First-principles data

clean Si(111)-2×2 with adatoms, reaction SiHCl3(g) → SiCl3* + H* (dissociative adsorption; SiCl3 goes to the Si rest atom and H to the Si adatom) at an adatom and the nearest rest atom (bare Si and bare Si), 1.54 nm² cell by RPBE//r2SCAN+rVV10 (remark: not checked against measurements) -> binding energy of the reactant to the surface (negative if bound) 0.20 eV, ΔE_rxn (separated reactants → product) -1.19 eV
hydroxylated (0001) surface of α-quartz SiO2 with 9.7 geminal silanol groups nm⁻², etch step (*O)SiF3 + CF2(g) → SiF3-CF2-*O (CF2 inserting into the Si-O back bond; once the site has reacted with 1 HF), 1.44 nm² cell by rev-vdW-DF2//r2SCAN+rVV10 (remark: not checked against measurements) -> adsorption energy E_ads prior to reaction, with negative values for exothermic adsorption -0.35 eV, ΔE from the separated reactants to the product -0.59 eV